[HSE06 ΔSCF on r2SCAN+rVV10 geometries] hydroxylated monoclinic HfO2(-111), with 2.3 terminal OH, 2.3 bridging OH and 2.3 H2O per nm², C atom (in C5H7O2; bonded to O and 2 C; one of 2 alike) of reacted acetylacetone (enol) (split into C5H7O2 (on Hf) and H (on O)), coverage 0.76 per nm² (remark: not checked against measurements; other products may be lower): core-level C 1s binding-energy shift relative to C bonded to O and 2 C in gaseous Hacac, C-O 1.25 Å, C-C 1.43 to 1.50 Å = -0.99 eV
[HSE06-D3(BJ)//r2SCAN+rVV10 with a ωB97M-V cluster correction] α-cristobalite SiO2(101) with a single-silanol surface concentration of 4.9 × 10¹⁴ cm⁻², reaction O-SiH3* + H2Se → O-SiH2(SeH)* + H2 (co-reactant's ligand exchange; following O-H* + SiH3(NiPr2) → O-SiH3* + HNiPr2; the grafted Si is bonded to one O of the surface), 1.63 nm² cell (remark: r2SCAN+rVV10 missed its lab check on barriers): reaction barrier with respect to the adsorbed initial state = 1.90 eV, TS energy relative to isolated reactants = 1.44 eV, back-reaction barrier from the surface-bound products = 2.26 eV